Simulation summary

Fd-3m Ge(110) on Pnnm RuSb2(110) by r2SCAN+rVV10 => work of separation 1.38 J/m², shortest distance across 2.59 Å, interface dipole 0.300 eV